| Compound | Symmetry | Case | Method | Remark | Result |
|---|---|---|---|---|---|
| Ir7Sc4Si6 | No. 229 | DFT-r2SCAN optimised crystal structure | r2SCAN + Boltzmann transport with a constant mean free path | this method missed its lab check; the mean Hall coefficient's sign depends on the scattering that is assumed; the bands' parts of the mean Hall coefficient nearly cancel, so unequal scattering could change even its sign | ordinary low-field Hall coefficient R_H at 295 K (negative for electrons) 0.518 ×10⁻¹⁰ m³/C |
| diamond cubic Si | - | Ti_Si, N_defect = 1E+20 cm-3, zero defect charge | r2SCAN + T-matrix and Boltzmann transport | this method missed its lab check | κ_lat(200 K) 109 W/(m K); κ_lat(400 K) 59.7 W/(m K); κ_lat(600 K) 42.2 W/(m K) |
| amorphous In-Ga-Zn oxide (In:Ga:Zn = 1:1:2) | - | O atom (bonded to 1 In, 1 Ga and 2 Zn at 1.88 to 2.28 Å), defect-free, quenched sample 2 | r2SCAN meta-GGA | such values missed their lab check; a learned potential made the glass | oxygen-17 quadrupolar coupling C_Q -3.68 MHz; EFG tensor asymmetry 0.51 |
| non-crystalline HfAl2O5 | - | reaction Al-O + NH3 → Al-NH2 + H-O of one molecule with one Al-O bond, attack at the Al of one AlO5 unit, 1.85 Å bond taken as typical, leaving O shared by 3 Al at 100° and 131° to this bond | transition-state theory on r2SCAN+rVV10 | not checked against measurements; a learned potential made the glass; other bonds change too; may be several orders of magnitude too high; the search is unsure in glasses with a metal; includes the molecule's move from another atom, where it may react more easily; rough, as the saddle's unstable mode wasn't resolved; no tunnelling or back reaction | log10 rate coefficient (s⁻¹, molecule already at the bond, 25 °C) -17.6 |
| zero-bias junction of w-Al0.67Sc0.33N(0001) with Ti-terminated TiN(111) on both sides | - | 8 cation planes thick, ordered alloy with zigzag chains of the rarer cation, rock-salt TiN strained to fit the film, single domain, with 1/3 N added for each outermost cation at its top interface, polarized toward the top interface, at the interface that the polarization points toward | r2SCAN+rVV10 | not checked against measurements; the electrode is strained by up to 5.6% | N_contacts/A for Al(film)–Ti(electrode) 14.5 per nm²; closest Al(film)···Ti(electrode) contact 3.29 angstrom; mean contact distance d(Al_film–Ti_electrode) 3.31 angstrom |
| B(SiH3)Cl⁻ + Cl dissociation channel of electron attachment to an isolated B(SiH3)Cl2 molecule | - | - | B2GP-PLYP-D3(BJ)//ωB97X-D3(BJ) | not checked against measurements; a ground state's spin is unsure | thermodynamic energy threshold E_thr at 0 K 4.21 eV |
| amorphous InGaZnO4 with a low mass density of 4.75 g cm⁻³ | - | H atom (of a hydroxyl; nearest O at 0.999 and 1.68 Å; its O has In at 2.18 Å (which has 5 O), In at 2.26 Å (5 O), In at 2.28 Å (5 O)) at interstitial H (charge +1; as a hydroxyl; nearest metals In at 2.5 Å, In at 2.5 Å, Zn at 2.6 Å, In at 2.7 Å and In at 2.7 Å) | LAK on r2SCAN geometries | such values missed their lab check, which had only other elements; a learned potential made the glass | C_Q(²H) 0.189 MHz; EFG tensor asymmetry 0.05 |
| monoclinic HfO2 | P21/c | interstitial Rh, net spin 1 μB at charge +4 and 0 μB at charge +3 | HISS | an unsure charge correction; the host also self-traps holes; such values missed their lab check | vertical excitation energy from the VBM to the defect level, initial charge state +4 1.38 eV |
| transition structure for Mo(SiH2Cl)Cl(CO)5 formation from Mo(CO)5 and SiH2Cl2 by gas-phase oxidative addition | - | via the spin-singlet route | ωB97X-D3(BJ) | - | imaginary-mode wavenumber (magnitude) 168 1/cm; Hirshfeld group charge Q of the atoms originating from the first reactant 0.05 e |
| methylated amorphous SiO2 with 2.8 × 10¹⁴ Si-CH3/cm² and 1.4 × 10¹⁴ OH/cm² (SiOCH model) | - | reaction O-H* + MoO2Br2 → O-MoO2Br* + HBr, 1.45 nm² surface unit cell | r2SCAN+rVV10 | one patch of a glass that a learned potential made; the slab may have a lower form | Bader charge of the reacting O atom at the transition state -1.41 e; Bader charge of the reacting H atom at the transition state 0.42 e; Bader charge of the reacting Mo atom at the transition state 2.48 e; Bader charge of the reacting Br atom at the transition state -0.44 e |
| CaCu5-type Cu5Sr | No. 191 | - | r2SCAN meta-GGA | not checked against measurements | G/A (ballistic) across (0001) 0.851 ×10¹⁵ S/m²; G/A (ballistic) across (10-10) 0.560 ×10¹⁵ S/m²; G/A (ballistic) across (11-20) 0.584 ×10¹⁵ S/m²; G/A (ballistic) across (10-11) 0.793 ×10¹⁵ S/m²; ⟨G/A⟩ in the ballistic limit, averaged over all plane normals 0.698 ×10¹⁵ S/m² |
| reaction Mo(PhEt)2(g) + 32/3 O3(g) → Mo(s) + 16 CO2(g) + 10 H2(g) | - | PhEt: ethylbenzene | optB88-vdW//rev-vdW-DF2 | this method missed its lab check, putting depositions too far uphill | reaction energy from total electronic energies -77.18 eV; Gibbs reaction energy at 200 °C, all gases at 1 bar each -87.22 eV; Gibbs reaction energy at 300 °C, all gases at 1 bar each -89.04 eV; Gibbs reaction energy at 400 °C, all gases at 1 bar each -90.87 eV |